| Compound | Symmetry | Case | Theory | Remark | Result |
|---|---|---|---|---|---|
| the aqueous equilibrium [TaO(OH)4(H2O)]⁻ + Cl⁻ + H⁺ ⇌ [TaOCl(OH)3(H2O)]⁻ + H2O | - | - | PBE0-D3(BJ)/SMD//B3LYP-D4 with no outer waters and a literature proton hydration energy | not checked against measurements, and ωB97M-V/SMD's mean absolute error on binding constants is 8.1 log units | common logarithm of the reaction equilibrium constant at 25 °C 12.1 |
| HF-mediated Ga–N bond scission in the GaN model cluster GaCl2(H2O)-NH2 in water | - | 3 further explicit waters, etchant at 1 mol/L, a path on which the metal first binds the new group | ωB97M-V/SMD//B3LYP-D4 | this method missed its lab check; the metal has fewer neighbors than in many solids, so may react far more easily than its film; the metal may hold too few waters; ωB97M-V's barriers on metals are below measured ones | gas-phase electronic energy component of the Gibbs free energy of activation at 25 °C -59.0 kJ/mol; continuum solvation component of the Gibbs free energy barrier at 25 °C 53.7 kJ/mol; zero-point energy contribution to the Gibbs free energy of activation at 25 °C 3.4 kJ/mol; thermal enthalpy term ΔH‡_therm of the Gibbs energy of activation at 25 °C 1.0 kJ/mol; entropic barrier −TΔS‡ at 25 °C 49.1 kJ/mol |
| isolated neutral He–He diatomic system | - | lowest electronic state found, relative to the separate atoms | scalar-relativistic r2SCAN | this method missed its lab check on noble gases' repulsion below 80 eV | pair interaction energy at an interatomic distance of 0.05 Å 923.8 eV; pair interaction energy at an interatomic distance of 0.07 Å 603.4 eV; pair interaction energy at an interatomic distance of 0.1 Å 370.7 eV; pair interaction energy at an interatomic distance of 0.125 Å 267.4 eV; pair interaction energy at an interatomic distance of 0.15 Å 202.1 eV; pair interaction energy at an interatomic distance of 0.2 Å 127.4 eV |
| gas-phase reaction MgPh2 → MgPh + Ph | - | - | r2SCAN-D4//PBE0-D3(BJ) | not checked against measurements | bond strength as the dissociation enthalpy at T = 298 K 270.3 kJ/mol |
| gaseous PtF3 | - | name: platinum trifluoride | B2GP-PLYP-D3(BJ)//ωB97X-D3(BJ) | not checked against measurements; a ground state's spin is unsure | IE_ad 11.55 eV |
| reaction Rh(cod)(Cp)* + O* → Rh(cyclo[CH2CH2CHCHCH2CHCHCH])(Cp)* + OH* on Rh(111) | - | cod: 1,5-cyclooctadiene | harmonic transition-state theory on RPBE//rev-vdW-DF2 | DFT didn't follow the whole path | log10 of the forward rate constant in s⁻¹ at 200 °C, per site at unit coverages -3.7; log10 of the forward rate constant in s⁻¹ at 300 °C, per site at unit coverages -0.9; log10 of the forward rate constant in s⁻¹ at 400 °C, per site at unit coverages 1.2 |
| 4H-SiC | P63mc | Mg on Si's site next to interstitial H, 4H polytype, charge 0, spin 1/2, on the quasi-cubic site of Si, about C1 symmetry, nucleus: Si with 4 C at 1.86 to 1.91 Å, 1.87 Å from the atom with the most spin | DD-PBE0 on HSE06 geometries | - | N↑ − N↓ in the atom's Voronoi cell 0.005 electrons |
| amorphous In-Ga-Zn-O (In:Ga:Zn = 4:1:1) | - | In atom (bonded to 6 O; 3.17 Å from the defect) at interstitial H (charge +1; as a hydroxyl; nearest metals Zn at 2.3 Å, In at 2.6 Å, Ga at 2.7 Å, In at 2.7 Å and In at 2.9 Å) | DFT (r2SCAN) | not checked against measurements; a learned potential made the glass; includes a lasting rearrangement of the glass; without the cell's charged background, about 0.2 eV higher per unit of positive charge; with the core hole its sign may differ | initial-state In 1s core-level binding energy shift relative to the In average in the defect-free film -0.40 eV; initial-state In 1s core-level binding energy shift relative to the same atom in the defect-free structure 0.26 eV |